DFT results

LaCu13 (Fm-3c), (110) surface, ending in half a plane of LaCu over Cu
functional: r2SCAN
mean tensile surface stress (τ11 + τ22)/2: 1.1 N/m

La2Cu2P3 (C2/m), (010) surface, ending in La2Cu2P3 over La2Cu2P3
functional: r2SCAN
mean tensile surface stress (τ11 + τ22)/2: 0.5 N/m

TaW3 (Fm-3m), (110) surface, outermost layer TaW3, subsurface TaW3
functional: r2SCAN
mean tensile surface stress (τ11 + τ22)/2: 4.6 N/m

CdSnAs2 (P-4m2), (001) surface, ending in half a plane of Cd over As
functional: r2SCAN+rVV10
mean tensile surface stress (τ11 + τ22)/2: 0.5 N/m

BaRh2In5 (Immm), (010) surface, ending in 2 In over BaRh2In
functional: r2SCAN
mean tensile surface stress (τ11 + τ22)/2: 0.5 N/m

Cu2ScSi2 (I4/mmm), (101) surface, outermost layer half a layer of Sc, subsurface Cu
functional: r2SCAN
mean tensile surface stress (τ11 + τ22)/2: 0.4 N/m

Ho2In (P63/mmc), (10-10) surface, outermost layer HoIn, subsurface 2 Ho
functional: r2SCAN
mean tensile surface stress (τ11 + τ22)/2: 1.3 N/m

Ba3Ga2Sb4 (C2/m), (001) surface, outermost layer Ba, subsurface Sb
functional: r2SCAN+rVV10
mean tensile surface stress (τ11 + τ22)/2: -0.9 N/m

Fe2Si2Y (I4/mmm), (001) surface, outermost layer half a layer of Y, subsurface Si
functional: r2SCAN
mean tensile surface stress (τ11 + τ22)/2: 1.8 N/m

Cu2GaInO4 (P-3m1), (10-10) surface, outermost layer CuO2, subsurface InGa
functional: r2SCAN
mean tensile surface stress (τ11 + τ22)/2: 2.0 N/m

Co4Pt5 (I4/mmm), (110) surface, outermost layer Co, subsurface 2 Pt
functional: r2SCAN
mean tensile surface stress (τ11 + τ22)/2: 2.4 N/m

Ca4Ni3(CN)2C (C2/m), (001) surface, ending in Ca over N
functional: r2SCAN
mean tensile surface stress (τ11 + τ22)/2: -0.7 N/m

alpha-tin monoselenide, (100) surface, outermost layer Sn, subsurface Se
functional: r2SCAN+rVV10
mean tensile surface stress (τ11 + τ22)/2: 0.0 N/m

Si4Y3 (Cmcm), (100) surface, outermost layer Si4Y3, subsurface Si4Y3
functional: r2SCAN
mean tensile surface stress (τ11 + τ22)/2: 1.2 N/m

Al2Ge2O7 (C2/c), (001) surface, outermost layer Al, subsurface 2 O
functional: r2SCAN
mean tensile surface stress (τ11 + τ22)/2: -2.6 N/m

Sr3Ti2O5F4 (I4/mmm), (001) surface, ending in half a plane of F over Sr
functional: r2SCAN
mean tensile surface stress (τ11 + τ22)/2: -0.3 N/m

AlDy2Ni2 (Immm), (101) surface, outermost layer half a layer of Ni, subsurface Dy
functional: r2SCAN
mean tensile surface stress (τ11 + τ22)/2: 0.8 N/m

RhSn2 (I4/mcm), (100) surface, outermost layer Sn, subsurface Rh
functional: r2SCAN
mean tensile surface stress (τ11 + τ22)/2: 0.4 N/m

Mg4TeSe3 (R3m), (11-20) surface, ending in Mg4TeSe3 over Mg4TeSe3
functional: r2SCAN+rVV10
mean tensile surface stress (τ11 + τ22)/2: 0.2 N/m

Hg2Sr (Imma), (101) surface, outermost layer Sr, subsurface 2 Hg
functional: r2SCAN
mean tensile surface stress (τ11 + τ22)/2: 0.3 N/m

C2NiTm (Amm2), (100) surface, outermost layer half a layer of Tm, subsurface NiC2
functional: r2SCAN
mean tensile surface stress (τ11 + τ22)/2: 0.2 N/m

Au2Nb (P6/mmm), (0001) surface, outermost layer half a layer of Nb, subsurface 2 Au
functional: r2SCAN
mean tensile surface stress (τ11 + τ22)/2: 2.1 N/m

Heusler InLuPd2 (Fm-3m), (111) surface, outermost layer half a layer of In, subsurface Pd
functional: r2SCAN
mean tensile surface stress (τ11 + τ22)/2: 0.7 N/m

Ga4ScV2 (I4/mmm), (100) surface, outermost layer 2 Ga, subsurface ScV2
functional: r2SCAN
mean tensile surface stress (τ11 + τ22)/2: 2.4 N/m

zirconium tin carbide MAX phase, (10-10) surface, outermost layer Sn (out of Zr2Sn), subsurface 2 Zr (out of Zr2Sn) and 2 C
functional: r2SCAN
mean tensile surface stress (τ11 + τ22)/2: 1.6 N/m

CoGd2Ge2 (C2/m), (001) surface, outermost layer Gd, subsurface Ge
functional: r2SCAN
mean tensile surface stress (τ11 + τ22)/2: 1.6 N/m

Ba6BiSe4 (Cmcm), (001) surface, outermost layer half a layer of BaBi, subsurface Ba
functional: r2SCAN+rVV10
mean tensile surface stress (τ11 + τ22)/2: 0.0 N/m

Heusler YAu2In (Fm-3m), (100) surface, ending in half a plane of Au over YIn
functional: r2SCAN
mean tensile surface stress (τ11 + τ22)/2: 0.6 N/m

Ba3FeIr2O9 (P63/mmc), (10-10) surface, outermost layer half a layer of Ba2Fe2, subsurface O
functional: r2SCAN
mean tensile surface stress (τ11 + τ22)/2: 0.3 N/m

Y3Au (Pnma), (100) surface, ending in Y over Au
functional: r2SCAN
mean tensile surface stress (τ11 + τ22)/2: 1.1 N/m

niobium diantimonide (C2/m), (20-1) surface, outermost layer Sb, subsurface Sb and Nb
functional: r2SCAN
mean tensile surface stress (τ11 + τ22)/2: 1.3 N/m

PrSbTe (P4/nmm), (101) surface, outermost layer Te, subsurface Sb
functional: r2SCAN+rVV10
mean tensile surface stress (τ11 + τ22)/2: 1.3 N/m